Calculated properties

the coincidence interface of Al3Sc(111) with Ru(0001), matched at 3:13 surface cells, rotated by 16.1°, Ru strained by 2.7% and 2.7%
functional: r²SCAN
remark: not checked against measurements; an idealized interface
work of cleaving inside the Al₃Sc, leaving its interfacial layer attached: 2.54 J/m2

clean AlN(101̄0) surface after uptake of 8.6 Cl atoms/nm², 0.93 nm² cell
functional: HSE06//r²SCAN+rVV10
remark: a rebuilt layer, which a real surface needn't reach
modification-induced vacuum level shift, measured against the potential deep inside the slab: 2.40 eV

gaseous TaS2⁺, cation of: tantalum disulfide
functional: ωB97M-V//ωB97X-D3(BJ)
ground-state multiplicity: 1

interstitial H in amorphous In-Ga-Zn-O with an In:Ga:Zn atomic ratio of 4:1:1, mean over sites
functional: HSE06 (relaxed in HSE06) + transition-state theory with r²SCAN prefactors
remark: a learned potential made the glass; not checked against measurements
log10 of the proton hop rate (s⁻¹) to another O, lowest-barrier hop, charge state +1, 100 °C: 6.7
log10 of the proton hop rate (s⁻¹) to another O, lowest-barrier hop, charge state +1, 250 °C: 8.5
log10 of the proton hop rate (s⁻¹) to another O, lowest-barrier hop, charge state +1, 400 °C: 9.5

the reaction NH3* + O* → NH2* + OH* on Ni(111)
functional: optB88-vdW//rev-vdW-DF2
remark: not checked against measurements
reaction energy at infinite separation of the adsorbed species: 0.25 eV

h-BN on monolayer MoS2, N atom (bonded to 3 B at 1.44 Å; 5.1 Å into the h-BN from the interface) in a stack
functional: HSE06 ΔSCF on HSE06+D3(BJ) geometries
remark: atoms' shifts narrowly missed their lab check; one small model of the interface
core-level N 1s binding-energy shift (relative to the mean line inside the h-BN): 0.00 eV

TiO₂:Zr (rutile, 1 Zr_Ti in 8 f.u.), (110) film clamped to the lattice of RuO2, space group P1, the ideal rutile cell's axes a ≤ b, single domain at 0 K and fixed strain
functional: r²SCAN+rVV10 with PBEsol's Born charges and ε∞
remark: this method missed its lab check; functionals give different space groups; for one orientation of the dopants; seems to include a switch that may be irreversible; the cell is polar, so this may be a frozen ferroelectric's response; r2SCAN+rVV10 missed a lab check of how strain shifts anatase's soft mode; undoped rutile TiO2 comes out much too soft
through-thickness polarization induced by a 1 MV/cm field (polarity with the stronger response): 31.93 μC/cm²
energy density ∫E dP on charging to 1 MV/cm in the softer of the two out-of-plane directions: 12.85 J/cm³

amorphous InGaZnO4 of low density (5.53 g/cm³), In atom (with a share of the trapped electrons; neighbours O at 2.13, 2.15, 2.19 and 2.35 Å; nearest metal In at 3.10 Å; 1.92 Å from the defect) at an O vacancy (charge 0; the missing O was bonded to 2 In and 2 Zn; nearest metals In at 1.6 Å, In at 1.9 Å, Zn at 2.4 Å, Zn at 3.1 Å and Ga at 3.6 Å)
functional: HSE06 on r²SCAN geometries
remark: such values missed their lab check, which had only other elements; a learned potential made the glass
¹¹⁵In NQCC (C_Q): -101 MHz
quadrupolar asymmetry parameter η_Q: 0.62

SiH₃O⁺ (rearranged structure) + ZnCl⁻ ion-pair channel of electron collisions with ZnCl(OSiH₃) in the gas phase
functional: CCSD(T)//ωB97X-D3(BJ)
remark: not checked against measurements
thermochemical threshold E_th(0 K): 8.61 eV

BCl₂(ads) → BCl(ads) + Cl(ads) on the W(110) surface
functional: r²SCAN+rVV10//rev-vdW-DF2
remark: not checked against measurements
reaction energy at infinite separation of the adsorbed species: -1.31 eV

formation of the OH⁻ fragment ion from gas-phase H₃PO₄⁻ by neutral loss of PO(OH)₂, parent molecule: phosphoric acid
functional: ωB97M-V//ωB97X-D3(BJ)
remark: not checked against measurements; the ion is at best metastable
dissociation energy at 0 K: 3.33 eV

baddeleyite (zirconium oxide), Taᵢ
functional: DD-RSH-CAM
d_min(Ta–O), q = +5: 1.88 Å
d_min(Ta–O), q = +4: 1.94 Å
d_min(Ta–O), q = +2: 2.08 Å
d_min(Ta–O), q = +1: 2.11 Å

Ga vacancy near the pseudomorphic Al₀.₅Ga₀.₅N/GaN(0001) interface, 6.0 Å into the Al0.5Ga0.5N from interface 2, the N face, (000-1), of GaN against Al0.5Ga0.5N, at a site bonded to 4 N
functional: r²SCAN
remark: one site in one model; the same calculation in HSE06 missed its lab check
ε(0/-1) − E_VBM, GaN: 0.71 eV
ε(-1/-2) − E_VBM, GaN: 1.13 eV

a Ga vacancy near the interface of Al2O3 on GaN(0001), 6.1 Å into the GaN from interface 1, the Ga face, (0001), of GaN against Al2O3, at a site bonded to 4 N
functional: HISS
remark: one site in one model; the defect moves or rebonds away from this site; the same calculation in HSE06 missed its lab check
U_eff (q = +3): 1.19 eV

SiO2 on Si(001) (model 3), Si atom (bonded to 2 O at 1.64 to 1.65 Å and 2 Si at 2.32 to 2.35 Å; 0.6 Å from the defect's centre; 0.9 Å into the Si from the interface) at a regular Si-Si bond with added F (charge 0; spin moment 1 μB; 0.5 Å into the Si from the interface) in a stack
functional: PBEsol ΔSCF on HSE06 geometries
remark: atoms' shifts narrowly missed their lab check; one small model of the interface; the passivant doesn't stay bonded at the defect; the named bond stays whole, and another breaks; the frozen core made Si's shifts 12% too large in test molecules
Si 2p ΔBE (initial-state part, ref. mean BE inside the Si without the defect): 0.95 eV
final-state shift ΔE_FS(Si 2p) from the mean line inside defect-free Si: 0.65 eV

isolated neutral Cl–Cd diatomic system, lowest electronic state found, the interaction energy over the bare nuclei's repulsion
functional: scalar-relativistic r²SCAN
remark: not checked against measurements
screening function at r = 0.7 Å: 0.0310
screening function at r = 0.8 Å: 0.0211
screening function at r = 0.9 Å: 0.0145
screening function at r = 1 Å: 0.0102
screening function at r = 1.1 Å: 0.00728
screening function at r = 1.2 Å: 0.00524

SiMeCl3 adsorbed on β-Si3N4(0001) with 6.0 NH2 and 6.0 NH per nm², coverage 0.67 per nm², intact
functional: r²SCAN+rVV10
minimum non-bonding separation of adsorbate Cl from surface H: 2.67 Å
largest change in Si-Cl bond length on adsorption: 0.015 Å
largest change in Si-C bond length on adsorption: -0.005 Å
largest change in C-H bond length on adsorption: 0.001 Å

amorphous In-Ga-Zn-O (In:Ga:Zn = 5:1:6), Zn atom (bonded to 4 O; 2.24 Å from the defect) at an O vacancy holding one H (charge -1; as H on metal; the missing O was bonded to 1 In and 3 Zn; nearest metals Zn at 1.6 Å, Zn at 1.8 Å, In at 2.0 Å, Zn at 2.2 Å and Zn at 3.1 Å)
functional: LAK on r²SCAN geometries
remark: such values missed their lab check; a learned potential made the glass; it may ionize in a larger cell; metals trap two of the electrons, and in HSE06 such forms are almost never as stable as charge +1
⁶⁷Zn C_Q: -28.8 MHz

Mo (space group Im-3m), free-standing 3 nm thick (100) film, 19 atomic layers
functional: r²SCAN
DOS at E_F: 0.568 states/(eV atom)

aqueous equilibrium [Al(SO4)(H2O)5]⁺ + SO4²⁻ ⇌ [Al(SO4)2(H2O)4]⁻ + H2O, ligand, in any protonation state: sulfate
functional: ωB97M-V/SMD//B3LYP-D4 with 12 explicit outer waters plus a DLPNO-CCSD(T) correction found without them
remark: the same calculation in ωB97M-V/SMD missed its lab check; the method's mean absolute error on like measurements is 2.3 log units
common logarithm of the equilibrium binding constant at 25 °C: 2.6

W₃CoB₃ (space group Cmcm), r2SCAN structure, axes a < b < c
functional: GGA-PBEsol
product of bulk resistivity and electron mean free path for current along a, with constant mean free path: 17.1 ×10⁻¹⁶ Ω m²
(ρ₀λ)_b, constant mean free path: 24.3 ×10⁻¹⁶ Ω m²
ρ₀λ product along c (constant mean free path approximation): 13.0 ×10⁻¹⁶ Ω m²
ρλ product (constant mean free path, from the direction-averaged conductivity): 17.0 ×10⁻¹⁶ Ω m²

N(Ga)2(Al) dangling-bond defect near the interfaces of Si₃N₄ with the polar faces of Al₀.₂₅Ga₀.₇₅N, 1.0 Å into the Al0.25Ga0.75N from interface 2, the N face, (000-1), of Al0.25Ga0.75N against Si3N4, total charge 0, reaction: N• + H2 → N-H + H
functional: r²SCAN+rVV10
remark: one path at one site in one model; the bonds that change differ from those named; the released atom ends up bonded, not free; an end point may not be fully relaxed; the path dips below its start; the path dips below its end; not checked against measurements
reaction energy ΔE_r (E_FS − E_IS): -0.26 eV

O vacancy in the vicinity of the a-SiO₂/a-Hf₀.₅Zr₀.₅O₂ interface, 2.7 Å into the amorphous Hf0.5Zr0.5O2 from interface 1, at a site bonded to 2 Hf + 1 Zr, Fermi level at the VBM of amorphous Hf0.5Zr0.5O2, against O2 molecules
functional: r²SCAN
remark: one site in one model; includes a wider rearrangement of the stack; not converged with the cell's size; a lower structure may be missing; not checked against measurements
formation energy (q = +2): -0.99 eV

CCCH₂CHCHCHCHCH ring adsorbed on Al/Ir-terminated IrAl(110)
functional: optB88-vdW//rev-vdW-DF2
remark: the same calculation in rev-vdW-DF2 missed its lab check
reaction energy of formation from gaseous CH₄ and gaseous H₂: 8.34 eV